{"formula": "V3AlH3", "sg": "Pm-3n", "xc": "r²SCAN", "avg. Bader charge (V) [e]": 0.74, "avg. Bader charge (Al) [e]": 0.08, "avg. Bader charge (H) [e]": -0.77}
{"formula": "Zr8Co3Zn", "sg": "C222", "xc": "r²SCAN", "avg. Bader charge (Zr) [e]": 0.79, "avg. Bader charge (Co) [e]": -1.64, "avg. Bader charge (Zn) [e]": -1.39}